Computed values

rhombohedral bismuth, substitutional K, 1 of 32 replaced; r²SCAN; substitution energy 0.1 eV
Li₄OBr₂ (1 0 0) surface (I4/mmm), 5.8 Å thin film; HSE06; γ_surf 0.4 J m-2
AsP₅ (Cm), ultrathin sheet, thickness 1 layer; rev-vdW-DF2 (remark: doubtful); ionization potential 5.1 eV
BeO (P63/m), neutral O vacancy, 36-atom cell, Be-rich; r²SCAN; E_form 1.9 eV
WTi₂VC₄ (R-3m); r²SCAN+rVV10; N(E) within ~0.4 eV of E_F 0.355 states/eV per atom
Pt2Ni3Cu (P4/mmm); MACE-MPA-0 (machine-learned potential); polycrystalline shear modulus in the Voigt-Reuss-Hill approximation 83.81 GPa; E_VRH 220.7 GPa; c11 336.2 GPa; c12 114.8 GPa; c13 165.5 GPa; c33 244.9 GPa
In₄Al₄P₇As (Pm); LDA; computed largest energy gap near the Fermi level 1.154 eV; computed ε(lowest unoccupied) − ε(highest occupied) 1.154 eV
TaVO5 (Pnma), As substituting for O (site 1 of 4), 1 in 20; LDA+U (remark: doubtful); net spin magnetization integrated over the cell 0.500 μ_B; max. atomic spin moment m_s 0.294 μ_B
Hg₂ZnSe₃ (11-20) surface (P3m1), 8.4 Å thin film; HSE06; ionization potential 6.0 eV
LaRhAl₄Si₂ (P4/mmm), neutral Rh vacancy, simulation box of 32 atoms; r²SCAN; average outward displacement of the defect's nearest neighbors -0.022 Å; max. displacement of host atoms 0.053 Å
NiAu₂Zn₃ (P4/mmm); SevenNet-0 (machine-learned potential) (remark: doubtful: it relaxed to a cell whose proportions differ from the given one's by over 8%); bulk modulus K 121 GPa
Ag₂PdF₄ (0 1 0) surface (P2₁/c), 13.1 Å thin film; HSE06; ionization potential 7.1 eV
uranium trialuminide (1 1 1) surface (Pm-3m), 12.2 Å thin film; LDA (remark: not the ground state; doubtful: it includes the strain energy of another functional's geometry); γ_surf 1.8 J m-2
RuPdNi₂B₂ (Fmm2); r²SCAN; volume per atom 10 A^3/atom
ErFe₂Si₂ (1 0 0) surface (I4/mmm), 7.8 Å thin film; GGA-PBEsol; average nearest-neighbour interatomic distance 2.370 Å; z_max − z_min of the slab's atomic positions 6.129 Å; min. internuclear distance 2.225 Å
pyroxene-type BiGaO₃ (0 0 1) surface, 5.0 Å thin film; vdW-DF (remark: doubtful: it includes the strain energy of another functional's geometry); γ_surf 1.0 J m-2
Ca2MnWO6 (P21/c), neutral O vacancy (next to 1 Ca, 1 Mn and 1 W), 40-atom cell; r²SCAN (remark: not the ground state; doubtful); net spin magnetization integrated over the cell 18 μ_B
V5S4 (I4/m), Br substituting for S, 1 in 12; r²SCAN; substitution energy 2.4 eV
blossite (copper(II) pyrovanadate), (0 1 0) face, 10.2 Å thin film; r²SCAN+D3(BJ) (remark: not the ground state); total magnetic moment per atom 0.2 Bohr magnetons per atom
AgInTeSe (I2₁2₁2₁); LDA; θ_D from the mean sound velocity 164.0 K
Y₃Cu₂Ga₇ (R-3m); SOGGA; N(E) within ~0.4 eV of E_F 0.347 states/eV per atom
AgCd₂GaS₂Se₂ (Cm); GGA-PBEsol; computed ε(lowest unoccupied) − ε(highest occupied) 0.000 eV
GdAl, (110) film, about 8 Å thick; r²SCAN; N(E) within ~0.2 eV of E_F 0.520 states/eV per atom; spin polarization near E_F 37.61 %; max. atomic spin moment m_s 7.033 μ_B
Nb₄Ni (0 1 0) surface (Fmmm), 4.3 Å thin film; MACE-MPA-0 (machine-learned potential); γ_surf 2.0 J m-2
Ca₂RhGeSn (C2/m), neutral Rh vacancy, simulation box of 30 atoms; HISS; N(E) within ~0.4 eV of E_F 0.349 states/eV per atom
YPd6Cu6 (C2/m), neutral B interstitial, 26-atom cell; r²SCAN+D3(BJ); N(E) within ~0.4 eV of E_F 0.323 states/eV per atom
Co₂CuAl₂ (1 1 0) surface (I4/mmm), 8.0 Å thin film; GGA-PBEsol; γ_surf 1.8 J m-2
Sc3InGaN5 (Imm2), (010) surface, 9.0 Å film; MS0 (remark: doubtful: it includes the strain energy of another functional's geometry); γ_surf 1.0 J m-2
Ni₈CrIn₇ (Cmmm), pair arrangement: intermediate; r²SCAN (remark: doubtful); pair interaction energy E_int (negative values indicate attraction) 0.068 eV
Ti₄Nb₄Ir (I4/mmm); LDA; computed energy band gap 0.0 eV
Sr₂Na₄SeS₃ (Cm); PBEsol+D3(BJ) (remark: doubtful: it includes the strain energy of another functional's geometry); alloy formation enthalpy from the P-3m1 parent compounds SrNa₂S₂ and SrNa₂Se₂ 3.769 meV per atom
WHfTiS6 (P312); OFR2; N(E) within ~0.4 eV of E_F 0.407 states/eV per atom; spin polarization near E_F 15.51 %; max. atomic spin moment m_s 1.095 μ_B